{"formula": "ordered Ge0.75Si0.25O2", "sg": "C2/m", "xc": "GLLB-SC", "calculated E_g^dir [eV]": 4.457}